DFT results

HSE06+D3 gives ilmenite-type sodium niobium oxide (space group R-3, No. 148) a calculated bandgap of 5.79 eV. Experiment gives NaNbO3 (Pbcm) a band gap of 3.4 eV (approximate typical value).
r2SCAN+rVV10 gives the (110) ThScBi surface (space group I4/mmm, No. 139) a surface energy σ of 1.22 J m⁻².